First-principles data

When intermetallic La3Ru2Au [P4/mmm] is calculated with r2SCAN meta-GGA, the states at Fermi level with spin-orbit coupling is 0.38 per eV per atom. When VTeSe [P-1] is calculated with r2SCAN+rVV10, the states at Fermi level with spin-orbit coupling is 0.34 per eV per atom.